DFT results

DFT (r2SCAN) gives monoclinic Pt2Zn in P2/m, #10 a ħω_p (intraband, unscreened) of 6.33 eV, a lowest principal unscreened plasma frequency of 5.44 eV, an energy of the lowest plasmon mode of 20.79 eV, a −ε1/ε2 at 633 nm of 0.41, a solar absorptance αs (opaque) of 31 % and a fraction of daylight transmitted by a 10-nm-thick film of 23 %. DFT (r2SCAN) predicts that orthorhombic NbV3C2 in Imma, #74 has a formation energy per atom of -0.48 eV/atom. DFT (r2SCAN) gives tetragonal LiTlF4 in I41/a, #88 a Vzz(F) of -8.09 ×10²¹ V/m² and an EFG asymmetry parameter η at the F site of 0.81. hybrid DFT (HSE06) predicts that orthorhombic KSrCrO4 in Pnma, #62 has a calculated band gap Eg of 2.09 eV. DFT (r2SCAN) predicts that monoclinic Y4GeSeS2 in P2/m, #10 has an interband ε2 averaged over 800–2500 nm of 7.1. DFT (r2SCAN) gives orthorhombic BaReO4Cl in Pmn21, #31 a barium 5p occupation number per atom of 6.0, a barycentre of the filled part of the Ba 5p band referenced to the valence band edge Ev of -10.20 eV, a rhenium 5d occupation number per atom of 3.9, a barycentre of the filled part of the Re 5d band referenced to the valence band edge Ev of -4.82 eV, an oxygen 2p occupation number per atom of 4.8 and a barycentre of the filled part of the O 2p band referenced to the valence band edge Ev of -2.65 eV. DFT (r2SCAN) gives trigonal KScSnF6 in P3, #143 a mean K Bader volume of 19.4 Å³, a mean Sc Bader volume of 8.3 Å³, a mean Sn Bader volume of 21.6 Å³ and a mean F Bader volume of 15.7 Å³. DFT (r2SCAN) gives orthorhombic Dy2Ni3Si5 in Ibam, #72 an average Bader charge of Dy of 1.57 e, an average Bader charge of Ni of -0.82 e and an average Bader charge of Si of -0.14 e. DFT (r2SCAN) predicts that orthorhombic SrIr in Cmcm, #63 has a worst-axis resistivity scaling figure of merit ρ0 × λ of 36.2 ×10⁻¹⁶ Ω m². r2SCAN+rVV10 shifted to the HSE06 gap gives C10H10Cl2HgN6O2 in P-1 a zero-frequency electronic refractive index of 1.83, a high-frequency relative permittivity of 3.36, a refractive index at a wavelength of 589 nm of 1.88, a static electronic birefringence of 0.372, an optical birefringence at 589 nm of 0.411 and an Abbe number of 23. r2SCAN+U gives Mg14NiAlO16 in Pmmm a V/N of 9.3 Å³/atom. DFT (r2SCAN) gives Zn4GaAl4 in I4/mmm a real part of the dielectric function at 633 nm of -32 and an imaginary part of the dielectric constant at a wavelength of 633 nm of 40.